Calculated properties

compound, space group, method, lowest optical phonon frequency at Γ (imaginary shown as negative) [cm⁻¹]
YIn2Te2S2, Cm, PET-OMAD-S (machine-learned potential), 15.49